## monoclinic Ba₂(C₂HO₄)₂(C₂O₄)·2H₂O (P2₁/c)
r2SCAN+rVV10 results
elastic constant (C44): 1.3 GPa
elastic constant (C55): 8.7 GPa
elastic constant (C66): 18.5 GPa
elastic constant (C15): -0.3 GPa
elastic constant (C25): 0.9 GPa
elastic constant (C35): -4.7 GPa

## tetragonal Fe₄Ir (I4/m)
r2SCAN results
unscreened plasma energy of free electrons: 4.78 eV
lowest plasmon: 15.00 eV
plasmonic quality −ε1/ε2 at 633 nm: 0.10
sunlight absorbed by an opaque piece: 39 %
daylight through a 10 nm film: 22 %
width of hyperbolic range: 0.00 eV

## orthorhombic Tl₄IBr₃ (Cmmm)
r2SCAN+rVV10 results
electrons per atom (filled shells, Tl 6s): 2.0
band centre from the valence band top (filled shells, Tl 6s): -4.10 eV
electrons per atom (filled shells, Tl 6p): 0.8
electrons per atom (filled shells, I 5p): 5.2
band centre from the valence band top (filled shells, I 5p): -1.76 eV
electrons per atom (filled shells, Br 4p): 5.4

## Cd3AsCl3 (Pnma)
r2SCAN+rVV10 results
elastic constant (C44): 9.0 GPa
elastic constant (C55): 8.0 GPa
elastic constant (C66): 14.4 GPa

## KMnF4 (P21/c)
r2SCAN+U results
Curie temperature: 25 K
mean field temperature: 60 K
Curie Weiss temperature: 60 K
magnon bandwidth: 15 meV
measured: Curie-Weiss temperature = -45 K (powder, magnetic susceptibility)

## monoclinic NaRaTaSe₄ (P2₁/m)
r2SCAN+rVV10 results
electrons per atom (filled shells, Ta 5d): 3.7
electrons per atom (filled shells, Se 4p): 4.8
band centre from the valence band top (filled shells, Se 4p): -1.78 eV

## cubic Sr₄CaTa₃O₁₂ (Im-3m)
r2SCAN results
calculated band gap with spin-orbit coupling: 0.00 eV

## orthorhombic K₂BeVSe₄ (Fddd)
r2SCAN+rVV10 results
magnetisation: 0.054 T
spin polarisation at Fermi level: 100 %